Calculated properties

According to PBEsol on HSE06 geometries, the V_{O}–Sc_{Zr} pair in m-zirconia (charge 0, spin 1/2, on the O site with 3 Zr at a mean 2.09 Å, about C1 symmetry, nucleus: Zr with 7 O at 2.06 to 2.27 Å, 3.4 Å from the atom with the most spin) has a net spin on the atom (in its Voronoi cell) of 0.009 electrons. According to ωB97X-D3(BJ), gaseous Nb(OH)Cl4 has a dipole moment of 1.62 D. According to HSEsol, the Mg_{Al}–F_{O} pair in rhombohedral lanthanum aluminate (ground-state configuration in each charge state) (remark: rough, as the host's stress is far from linear; not checked against measurements) has a relaxation volume (charge +1, Fermi level at the valence band top) of 7.2 Å³ and a relaxation volume (charge +1, Fermi level at the conduction band bottom) of 5.5 Å³. At the HISS level, the V_{Ga}–Zn_{Ga} pair in InGaZnO4 (IGZO) [P2/m, #10] (no cation disorder, net spin moment 3 μB in charge state +1 and 2 μB in charge state 0, charge state +1 being a metastable configuration) (remark: the same atoms are lower as another defect; from an extrapolated curve; such values missed their lab check) shows a relaxation energy (charge +1, from the geometry of charge 0) of 1.10 eV and a Huang Rhys factor (charge +1, from the geometry of charge 0) of 44. At the PBE0-D3(BJ)//ωB97X-D3(BJ) level, the reactant complex of the gas-phase abstraction Cu(Me-amd) + NH2 → Cu(CH3NC(CH3)NCH2) + NH3 (doublet; Me-amd: N,N'-dimethylacetamidinate) (remark: not checked against measurements) shows an enthalpy at 298 K relative to the separated reactants of -242.7 kJ/mol. At the RPBE at r²SCAN's lattice level, the H_{i}–W_{Hf} pair in ordered Hf0.5Zr0.5O2 [Pc, #7] (polar orthorhombic phase, Hf and Zr in alternate (001) planes, charge +1, C1 symmetry, local vibrational mode: the 3rd highest of 3, a bend or wag of H across its bond to O) (remark: may lie within the host's longitudinal optical band) shows a harmonic wavenumber of 797 cm-1. According to HSE06 on r²SCAN geometries, a Zn atom (bonded to 4 O; to 3 O without the defect; 3.23 Å from the defect) at interstitial H (charge -1; as a hydroxyl; nearest metals Zn at 2.4 Å, Zn at 2.5 Å, Zn at 2.6 Å, Zn at 2.6 Å and Ga at 3.2 Å) in amorphous oxide of Ga and Zn in the atomic ratio 1:2 (remark: such values missed their lab check; a learned potential made the glass; metals trap two of the electrons, and in HSE06 such forms are almost never as stable as charge +1; includes a lasting rearrangement of the glass) has a quadrupole coupling C_Q of ⁶⁷Zn of 38.5 MHz. At the r2SCAN meta-GGA level, an O atom (bonded to 2 In and 1 Ga; to 3 In and 1 Ga without the defect; 3.33 Å from the defect) at interstitial H (charge -1; as a hydroxyl; nearest metals In at 2.4 Å, Ga at 2.6 Å, In at 2.8 Å, Ga at 3.1 Å and Ga at 3.3 Å) in amorphous In-Ga oxide (In:Ga = 1:1) (remark: such values missed their lab check; a learned potential made the glass; metals trap two of the electrons, and in HSE06 such forms are almost never as stable as charge +1) shows a quadrupole coupling C_Q of ¹⁷O of 5.49 MHz and a field-gradient asymmetry η of 0.65. At the DFT-LDA level, antipolar orthorhombic (Pbca) ZrO2 doped with 6.25 cat.% Ba, charge-compensated by oxygen vacancies on 3.12% of the O sites (epitaxial constraint: polar phase (001), biaxial strain -2%, orientation of lowest energy for this phase, 1 SQS, Zr30Ba2O62) (remark: not checked against measurements) shows a shortest edge of the pseudocubic cell of 4.911 Å, a middle edge of the pseudocubic cell of 5.149 Å and a longest edge of the pseudocubic cell of 5.261 Å. At the r2SCAN meta-GGA level, cation-codoped polar orthorhombic HfO2 containing Y (6.25% of cation sites) and Mo (3.12% of cation sites) (cell and ions relaxed to zero stress, single Hf29Y2MoO64 SQS cell, single-domain state, 1 along the long axis, 3 along P measured from the fluorite phase) (remark: not checked against measurements) shows a piezoelectric constant d33 of -1.7 pm/V, a piezoelectric constant d31 of -5.5 pm/V, a piezoelectric constant d32 of -2.0 pm/V, a piezoelectric constant d15 of -3.9 pm/V, a piezoelectric constant d24 of 7.2 pm/V and a piezoelectric constant d33,f of a clamped film (along c) of -3.69 pm/V. According to PBEsol on rescaled r²SCAN geometries, the H_i-O_i defect pair in RuAl (ruthenium aluminide) [Pm-3m, #221] (CsCl structure type, 108-site supercell model, r = 2.30 Å, 1 common host neighbor, H next to 2 Ru and 2 Al, O next to 2 Al and 2 Ru) (remark: not checked against measurements) has a binding energy (positive if they attract) of 0.015 eV. At the r²SCAN+rVV10 level, the reaction GaCl3(g) + H* → GaCl2* + HCl(g) (exchange with a surface group; the two bonds swap partners) at a surface Ge atom on H-covered Ge(110) (slab model with a 1.36 nm² lateral cell) (remark: not checked against measurements) shows an activation barrier (from the adsorbed state) of 1.37 eV, a transition-state energy (relative to the separated reactants) of 0.66 eV, a reverse barrier (from the adsorbed products) of 0.87 eV and an overall barrier (largest rise from any state to a later one, desorption included) of 1.37 eV. At the LAK on r²SCAN geometries level, an In atom (bonded to 6 O; 2.53 Å from the defect) at interstitial H (charge +1; as a hydroxyl; nearest metals Zn at 2.3 Å, In at 2.5 Å, In at 2.6 Å, In at 2.8 Å and In at 2.9 Å) in amorphous In-Zn oxide (In:Zn = 1:2) (remark: such values missed their lab check, which had only other elements; a learned potential made the glass) shows a quadrupole coupling C_Q of ¹¹⁵In of -198 MHz. According to HSE06 hybrid DFT, the Ir_{Si} defect in Si (silicon) (total magnetization (μB): 1 for q = 0, 0 for q = -1) (remark: such barriers missed their lab check, and real ones can be far lower) has a Marcus capture barrier (electron capture at charge 0) of 0.00 eV and a Marcus capture barrier (hole capture at charge -1) of 0.98 eV. According to r²SCAN with semicore states, an O atom (bonded to 3 In and 1 Ga at 1.88 to 2.33 Å) in amorphous oxide of In and Ga in the atomic ratio 3:1 (defect-free, melt-quenched sample 7) (remark: such values missed their lab check; a learned potential made the glass) has a quadrupole coupling C_Q of ¹⁷O of 2.73 MHz. At the PBEsol on r²SCAN geometries level, the Sb_{Hf} defect in HfC (hafnium carbide) [Fm-3m, #225] (rich limits from the elemental reference phases or the onset of spontaneous vacancy formation, neglecting secondary compound phases) (remark: not checked against measurements) shows a solution energy (Hf-rich, Sb from bulk Sb) of 5.91 eV and a solution energy (C-rich, Sb from bulk Sb) of 4.69 eV. According to LAK with a full core hole on r²SCAN geometries, an O atom (neighbours Ga at 1.87 Å (which has 4 O), Ga at 1.89 Å (4 O), Ga at 1.95 Å (5 O)) in amorphous oxide of Ga and Zn in the atomic ratio 2:1 (non-defective cell, melt-quench realization 4, spectrum broadened by 1 eV, photon energies calibrated using the experimental ZnO peak) (remark: not checked against measurements; a learned potential made the glass) has a peak cross-section of the O K-edge absorption (1st of 2 peaks) of 1.19 Mb and a peak cross-section of the O K-edge absorption (2nd of 2 peaks) of 0.93 Mb. According to a mean-field microkinetic model on RPBE//rev-vdW-DF2 (worse than guessing on published processes), the Pt(acac)2/purge/O2/purge/CH3OH/purge recipe for thermal ALD of Pt on Pt(111) (doses: 10 Pa for 2 s then 100 Pa for 10 s then 100 Pa for 10 s, with 5 s purges, acac: acetylacetonate) (remark: this model missed its lab check; depends on steps whose barriers are unknown; the model has no sink for the precursor's carbon, so any that stays limits growth; no growth of Pt; that may be false, as this functional puts deposition too far uphill) has a net Pt growth per cycle (100 °C) of 0.00 atoms/nm² and a net Pt growth per cycle (200 °C) of 0.00 atoms/nm². According to HSE06-D3(BJ)//r²SCAN+rVV10, the reaction H2O → OH* + H* (dissociative adsorption) on bare wurtzite ZnO(10-10) (1.34 nm² cell) (remark: r2SCAN+rVV10 missed its lab check on barriers; a higher saddle may lie on the way; a lower path may exist) has an activation barrier (from the adsorbed state) of 0.57 eV, a transition-state energy (relative to the separated reactants) of -0.64 eV and a reverse barrier of 0.55 eV. According to DD-PBE0 on r²SCAN geometries, an interstitial Pd impurity in hydrogenated silicon carbonitride dielectric (amorphous SiCN:H, [H] = 39 at.%) (E_F = (E_VBM + E_CBM)/2) (remark: not checked against measurements; the glass is a bond-switching model) has a most stable charge state of 0.00 e. At the PBE0-D3(BJ)//ωB97X-D3(BJ) level, the gas-phase dissociative ionization e⁻ + CoCp(CO)(CNMe) → Co(CO)(CNMe)⁺ + Cp + 2 e⁻ (CNMe: methyl isocyanide) (remark: not checked against measurements) shows a thermochemical threshold energy at 0 K of 8.96 eV. According to r²SCAN+rVV10//rev-vdW-DF2, Cp2MoH2(ads) → CpMoH2(ads) + Cp(ads) on Mo(110) with 6.8 O/nm² preadsorbed (slab area 1.75 × 10⁻¹⁴ cm² per cell) (remark: the same calculation in rev-vdW-DF2 missed its lab check on clean surfaces' barriers) has an energy of the transition state relative to the gas-phase reactant of -4.05 eV. According to DFT (PBEsol), the band of the Si-N stretch of NH bonded to Hf and Si (one mode per cell) at the reacting site after the step N-H* + Hf(NMe2)4 → N-Hf(NMe2)3* + HNMe2 on β-Si3N4(10-10) covered with NH2 (4.5 nm⁻²) and NH (4.5 nm⁻²) (computational cell 1.3 nm² in area) (remark: not checked against measurements; the product may have lower forms) has an infrared intensity (per cell, field normal to the surface) of 96 km/mol. At the harmonic transition-state theory on r²SCAN+rVV10//rev-vdW-DF2 level, C2H6* → C2H5* + H* on the Al-terminated NiAl(100) surface (remark: the same calculation in rev-vdW-DF2 missed its lab check on barriers) shows a log10 of the forward rate constant in s⁻¹ (200 °C) of 2.9, a log10 of the forward rate constant in s⁻¹ (300 °C) of 4.2, a log10 of the forward rate constant in s⁻¹ (400 °C) of 5.2, a log10 of the backward rate constant in s⁻¹ (300 °C, per site at unit coverages) of -1.2 and a log10 of the reaction probability per collision from the gas (300 °C) of -7.8.